GGA-PBEsol run on Bi3SbSe6, isolated sheet finished: E_vac − E_CBM = 5.10 eV
GGA-PBEsol run on NaCl-type scandium monobismuthide finished: heat of formation = -0.75 eV atom⁻¹
HSE06@PBE run on InGa2N3(100) (Cmc2_1, #36), 5.0 Å thick film finished: E_vac − E_CBM = 4.52 eV
MACE-MPA-0 (machine-learned potential) run on GeSc2Se2Te2 (Imm2, #44) finished: volume = 27.2 Å3/atom
GGA-PBEsol run on YLiSi(10-10) (P-62m, #189), 6.0 Å thick film finished: E_vac − E_VBM = 3.07 eV
PET-OMat-S (machine-learned potential) run on Ti4CdAlC2(11-20) (P-6m2, #187), 4.6 Å thick film finished: surface formation energy = 2.13 J/m²
GGA-PBE run on Hf2TiC3(10-10) (P-3m1, #164), 11.2 Å thick film finished: surface formation energy = 3.79 J/m²
HSE run on LiAlS2 (lithium aluminum disulfide) (R3m, #160) finished: theoretical minimum direct energy gap = 2.654 eV
GGA-PBEsol run on LaMnSi (P4/nmm, #129), point defect V_La^{0}, pure-element reservoirs, 24-atom supercell finished: E_f = 3.09 eV
r²SCAN+D3(BJ) run on W2SSe2Te (Cm) finished: theoretical Eg = 0.95 eV
GGA-PBEsol run on K3P (tripotassium phosphide) (P6_3/mmc, #194), (0001) surface, 4.9 Å thick film (remark: doubtful: it includes the strain energy of another functional's geometry) finished: surface formation energy = 0.20 J/m²
AM05 run on GaAl2As2P(010) (Cm, #8), 8.0 Å thick film finished: E_vac − E_CBM = 4.12 eV
GGA-PBEsol run on FePtNi2 (Pmmm), (110) surface, 4.2 Å film finished: net spin moment = 1.19 μ_B/atom
r²SCAN run on CaNiH3 (Pm-3m, #221), point defect Pb_Ca, 1 of 8 replaced (remark: doubtful: it includes the strain energy of another functional's geometry) finished: substitution energy = 3.51 eV
HSEsol run on AuI (gold monoiodide) (P4_2/ncm, #138) finished: theoretical minimum direct energy gap = 2.410 eV
revPBE+D3(BJ) run on GaAlP2 (P-4m2, #115), point defect Ga_P^{0}, pure-element reservoirs, 32-atom supercell (remark: doubtful: it includes the strain energy of another functional's geometry) finished: E_f = 3.22 eV
GGA-PBE run on PdSeS(100) (Pca2_1, #29), 8.5 Å thick film (remark: doubtful: it includes the strain energy of another functional's geometry) finished: surface formation energy = 0.58 J/m²
GGA-PBEsol run on NiSi (nickel monosilicide) (Pmmn, #59), (010) surface, 9.8 Å thick film finished: electronic density of states near the Fermi level (within about 0.2 eV) = 0.357 states/eV per atom
r²SCAN run on In2AlGaSb4 (I-4, #82) (remark: doubtful: it includes the strain energy of another functional's geometry) finished: energy of mixing ΔE_mix (reference states: InGaSb2 and InAlSb2, both in space group I-42d) = 1.032 meV per atom
GGA-PBE run on TiVC2 (R-3m, #166), point defect Vac_V^{0}, 28-atom simulation cell finished: mean radial shift ⟨Δr⟩ of the defect's first neighbours (negative if inward) = 0.051 Å, largest atomic shift in the host crystal = 0.068 Å
GGA-PBE run on MnFe2O4 (Mn ferrite) (I4_1/amd, #141), point defect Sn_Fe, 1 of 8 replaced finished: largest atomic spin magnetic moment = 3.925 μ_B
LDA run on Ni3Sn4 (C2/m, #12) finished: electronic density of states near the Fermi level (within about 0.2 eV) = 0.381 states/eV per atom
GGA-PBE run on Bi2RuFeO6 (R3, #146), point defect Ge_Bi (site 2 of 2), 1 of 6 replaced (remark: not the ground state; doubtful) finished: electronic density of states near the Fermi level (within about 0.4 eV) = 0.653 states/eV per atom, spin polarization ratio near the Fermi energy = 5.16 %, total spin moment per cell = 10.64 μ_B, largest atomic spin magnetic moment = 3.446 μ_B
HSE run on Ga4TeSeS2, point defect Te_Se^{0} in a sheet, 32-atom simulation cell (remark: doubtful) finished: E_vac − E_CBM = 3.73 eV